InGaZnO4 quenched into the amorphous state at 3 K ps⁻¹, O atom (bonded to 2 Ga and 2 Zn; 3.39 Å from the defect) at an O vacancy holding one H (charge +1; as H on metal; the missing O was bonded to 2 In and 1 Ga; nearest metals Ga at 1.8 Å, In at 2.0 Å, In at 2.4 Å, Zn at 3.2 Å and Zn at 3.3 Å) by r2SCAN (remark: such values missed their lab check; a learned potential made the glass) → ¹⁷O quadrupole coupling C_Q (eQV_zz/h) 3.23 MHz, asymmetry parameter η of the electric field gradient tensor 0.59